{"compound": "BeCs3I5", "space_group": "I4/mcm", "method": "HSE", "theoretical smallest direct gap [eV]": 4.97, "density [g cm⁻³]": 4.01}
{"compound": "PbSr2O3", "space_group": "Imm2", "method": "HSE", "theoretical smallest direct gap [eV]": 1.63}
{"compound": "MgSrGe", "space_group": "Pnma", "method": "HSE", "theoretical smallest direct gap [eV]": 0.39}
{"compound": "AuRb2Sb", "space_group": "Cmcm", "method": "HSE", "theoretical smallest direct gap [eV]": 1.67}
{"compound": "AuRb2ICl6", "space_group": "Cmmm", "method": "HSE", "theoretical smallest direct gap [eV]": 1.28}
{"compound": "K2ZrGeSe4", "space_group": "I-42m", "method": "r²SCAN", "theoretical smallest direct gap [eV]": 2.18}
{"compound": "Hf2NaN3", "space_group": "I4/mmm", "method": "HSE", "theoretical smallest direct gap [eV]": 2.78, "density [g cm⁻³]": 7.83}
{"compound": "Rb3P4F3", "space_group": "P2/m", "method": "HSE", "theoretical smallest direct gap [eV]": 2.00}
{"compound": "SbSeI", "space_group": "Pnma", "method": "HSE", "theoretical smallest direct gap [eV]": 1.98}
{"compound": "WB2O6", "space_group": "P-3", "method": "HSE", "theoretical smallest direct gap [eV]": 4.21}
{"compound": "Sn3TlRb2F9", "space_group": "Amm2", "method": "HSE", "theoretical smallest direct gap [eV]": 4.48, "theoretical band gap with SOC [eV]": 4.16}
{"compound": "PtK2As2S6", "space_group": "P-3", "method": "HSE", "theoretical smallest direct gap [eV]": 2.11}